First-principles data

* spinel zinc gallate, point defect Co(Zn), site fraction 1/4: DFT-r2SCAN net spin magnetisation per cell 3 Bohr magnetons, highest spin moment of any atom 2.543 Bohr magnetons
* B-type Sc2O3 [C2/m], Fe substituting for Sc (site 3 of 3), 1 in 12: TM net spin magnetisation per cell 5 Bohr magnetons, highest spin moment of any atom 3.986 Bohr magnetons